According to r2SCAN, a (100)-oriented surface of Cu2FePt [I-4m2] (7.4 Å thick) has an electronic density of states near the Fermi level (within about 0.2 eV) of 0.628 states/eV per atom, a spin polarization near EF of -54.68 % and a maximum spin magnetic moment on a single atom of 3.437 Bohr magnetons.

According to HSE06, a neutral vacant vanadium site (Va(V)) (next to 14 V) in AlV3 [Cmmm] (supercell size: 36 atoms, chemical potential limit: Al-rich) (remark: doubtful: it includes the strain energy of another functional's geometry) has a formation energy of 2.95 eV.

At the r2SCAN level, Nb substituting for Hf in Hf2Si [I4/mcm] (6.25% Nb) shows an electronic density of states near the Fermi level (within about 0.4 eV) of 0.388 states/eV per atom.

At the BEEF-vdW level, a (10-10)-cut slab of AuCoSn4 (around 8 Å thick, {211} surface in the parent cubic setting, substitutional Sb on the outermost Sn sites) (remark: doubtful: a label or description may not fit the structure that was computed) shows a work function Φ of 4.57 eV.